When the Ti2Mo5 (0001) surface (space group R-3m) (19.1 Å thin film) is calculated with DFT-HSE06, the electron work function is 4.0 eV. We ran DFT-r2SCAN on the Ti4CuBi2 (100) surface (space group I4/mcm) (10.5 Å thin film) and found that its electron work function is 4.2 eV.